Within PET-MAD-S 1.6 (machine-learned potential), the beryllium zinc sulfide BeZn2S3 in #156 is found to have a modulus of rigidity (Hill average) of 41.40 GPa, a VRH-averaged elastic modulus E of 106.0 GPa, a C11 of 139.4 GPa, a C12 of 51.95 GPa, a C13 of 43.41 GPa and a C33 of 167.0 GPa. Within PBEsol, the yttrium indium copper oxide YIn2Cu3O6 in #12 is found to have a lattice constant a of 5.839 Å, a unit cell dimension b of 10.11 Å, a c-axis lattice parameter of 6.051 Å, a calculated density of 5.945 g/cc, an avg. NN distance r_NN of 1.914 Å and a lattice parameter β (conventional cell) of 108.8 deg. Within r²SCAN, the niobium tantalum vanadium oxide NbTaV2O8 in #6 (remark: doubtful: it includes the strain energy of another functional's geometry) is found to have an enthalpy of mixing ΔH_mix from the P2/m end members NbV3O8 and NbTa3O8 of -98.45 meV atom⁻¹. The (0 1 0) face of Mg2STe in #8 (thickness t = 10.8 Å) was studied in PBE, where its conduction band minimum below the vacuum level equals 3.30 eV. Sn3PbTe4 in Pm-3m was studied in r2SCAN+rVV10, where its atomic volume equals 32.4 Å3/atom. A V_Ga^0 center in gallium phosphide GaP (32-atom simulation cell, Ga-rich chemical potentials) was studied in LDA, where its defect formation energy equals 4.42 eV. Within PBE, CaCu5-type LaNi5 in P6/mmm is found to have a magnetic moment per atom of 0.17 μB/atom. Al3As2Sb in Cm was studied in r²SCAN, where its calculated widest DOS gap near the Fermi level E_F equals 1.351 eV and its calculated HOMO-LUMO energy gap ΔE_HL equals 1.351 eV. Within r²SCAN, Ga2InAs2Sb in #8 ((001) biaxial strain ε_∥ = -1%, ordered-cell indexing) is found to have a calculated HOMO-LUMO energy gap ΔE_HL of 0.039 eV. Within PBE, a V_Ge^0 center (site 2 of 2) in SnGe2SiO8 in #47 (36 atoms per supercell) is found to have a mean outward relaxation of the nearest neighbours around the defect of 0.099 Å and a largest displacement of a host atom of 0.117 Å. Within optB88-vdW, Hf3SSe5 in #146 is found to have a calculated minimum vertical band gap of 1.333 eV. Within LDA, an atomically thin sheet of zirconium titanium tin selenide ZrTiSnSe6 in #8 (1L nanosheet) is found to have a conduction band minimum below the vacuum level of 5.61 eV.